Ag5Al [Cmmm], neutral Ag vacancy (V_Ag) (site 2 of 3), 36-atom cell by DFT-PBEsol → DOS within ~0.4 eV of EF 0.301 states/eV per atom
YTiNbIr2 [I-4m2] by DFT-HSE06 → DOS within ~0.4 eV of EF 0.515 states/eV per atom
Fe6Al2B [P-62m] by r²SCAN+rVV10 → DOS within ~0.4 eV of EF 0.492 states/eV per atom, spin polarisation near the Fermi level -52.46 %, maximum local spin moment 2.667 μB
Ba3GaO5 [I4/mcm] by DFT-HSE06 → DOS within ~0.4 eV of EF 0.740 states/eV per atom
Ta3W4Mo2 [P-3m1], neutral Mo-on-Ta antisite (next to 1 Mo, 3 Ta and 4 W), 36-atom cell by DFT-HSE06 → DOS within ~0.4 eV of EF 0.378 states/eV per atom
PdNi3B2 [Fmm2], neutral Pd vacancy (V_Pd), 36-atom cell by r²SCAN+rVV10 → DOS within ~0.4 eV of EF 0.579 states/eV per atom
In2Sb2SeTe5 [Cm], neutral Te vacancy (V_Te) (site 3 of 5), 30-atom cell by DFT-r2SCAN (remark: doubtful: the average over energy may be far from the value at the Fermi level itself, and can even change the other way) → DOS within ~0.4 eV of EF 0.155 states/eV per atom
CrRu2Co [P4/mmm] by DFT-PBEsol → DOS within ~0.4 eV of EF 1.122 states/eV per atom, maximum local spin moment 0.459 μB
Ti2MnIr2NiAl2 [P-4m2], Ru substituting for Ir (site 1 of 2), 1 in 8 by DFT-r2SCAN → DOS within ~0.4 eV of EF 0.443 states/eV per atom
BaPd2Al3 [P6/mmm], Pd-site Ni (Ni_Pd), 1 in 12 by vdW-DF-C09 → DOS within ~0.4 eV of EF 0.623 states/eV per atom
hexagonal Ni3In by DFT-r2SCAN → DOS within ~0.4 eV of EF 0.828 states/eV per atom, spin polarisation near the Fermi level -45.28 %, maximum local spin moment 0.323 μB
AgPdZnSi2 [C2] by DFT-PBEsol → DOS within ~0.4 eV of EF 0.273 states/eV per atom, Hill shear modulus 37.14 GPa, Young's modulus (Voigt–Reuss–Hill average) 100.5 GPa, Poisson's ratio (Voigt–Reuss–Hill average) 0.352, speed of sound (longitudinal, polycrystalline) 4.915 km s⁻¹, vt (polycrystal) 2.346 km s⁻¹
SrYCr2O8 [I-4m2], Mn substituting for Cr (site 2 of 2), 1 in 6 by DFT-PBEsol → DOS within ~0.4 eV of EF 0.456 states/eV per atom, spin polarisation near the Fermi level 42.00 %, total magnetic moment per cell 3.528 μB, maximum local spin moment 1.402 μB
Ti3Co4Al [P4/mmm] by DFT-r2SCAN → DOS within ~0.4 eV of EF 0.399 states/eV per atom, spin polarisation near the Fermi level 81.58 %, maximum local spin moment 1.197 μB
Zr2GaC [R3m] by vdW-DF2 → DOS within ~0.4 eV of EF 0.462 states/eV per atom
ordered PdIn0.75Al0.25 [P4/mmm], In-site Cd (Cd_In) (next to 1 Al, 5 In and 8 Pd), 1 in 12 by DFT-PBEsol → DOS within ~0.4 eV of EF 0.323 states/eV per atom
Ni6BSi2 [P31m], neutral Ni vacancy (12-fold site), 27-atom cell by DFT (LDA) → DOS within ~0.4 eV of EF 0.480 states/eV per atom
YC2 (yttrium dicarbide) [C2/m] by TM → DOS within ~0.4 eV of EF 0.135 states/eV per atom
Cu3ZnTe4 [P-43m], neutral O interstitial defect (O_i), 32-atom cell by LDA+U → DOS within ~0.4 eV of EF 0.542 states/eV per atom
L12 TaCo₃ [Pm3̄m, #221], sodium incorporated on the cobalt sublattice, 1 in 24 by MS-B86bl (remark: doubtful: the cells may be in different spin or electronic states, so their differences needn't come from the stated change) → DOS within ~0.4 eV of EF 0.707 states/eV per atom
Ca2Cu4Zn3Al [P-4m2], Al-site Ga (Ga_Al), 1 in 4 by BEEF-vdW → DOS within ~0.4 eV of EF 0.453 states/eV per atom
cubic Laves phase ThOs2, Th-site Y (Y_Th), 12.5% Y by DFT-PBEsol → DOS within ~0.4 eV of EF 0.928 states/eV per atom
Ni2Se3(0001) surface [R-3c], 13.0 Å film by DFT (LDA) → DOS within ~0.4 eV of EF 0.603 states/eV per atom
La5CoSn [P4/mmm], Co-site Ni (Ni_Co), 1 in 4 by BEEF-vdW → DOS within ~0.4 eV of EF 1.302 states/eV per atom